{"compound": "oxygen interstitial (O_i) in a-InGaZnO₄ quenched at a rate of 270 K/ps", "system": "at a site where it rests at charge 0 as a peroxide ion, with O bonded to Zn at 2.00 Å, In at 2.09 Å, and O bonded to In at 2.12 Å, Zn at 2.27 Å, Zn at 2.32 Å", "method": "DD-PBE0", "remark": "a learned potential made the glass; not checked against measurements, and a related check on crystals missed; a single hole may be bound too weakly; one site in one model; includes a lasting rearrangement of the glass", "Ec − ε(−/2−) [eV]": 1.68, "ε(−/2−) − Ev [eV]": 1.56}